| Crystal | Symmetry | System | Theory | Density of states within about 0.2 eV of the Fermi level [states/eV per atom] | Energy relative to the unstrained cell [meV/atom] | Mean in-plane stress, positive in tension [GPa] |
|---|---|---|---|---|---|---|
| cobalt monogermanide | Pnma, orthorhombic | (010)-plane biaxial strain: -3%, cell clamped out of plane | r2SCAN+rVV10+SOC | 0.727 | 33.50 | -15.11 |